With optB86b-vdW, we obtain for Li₉P₂N (space group R-3m) ((10-10)-plane biaxial strain: -1.5%) (remark: doubtful) an electron effective mass m* of 0.37 m_0.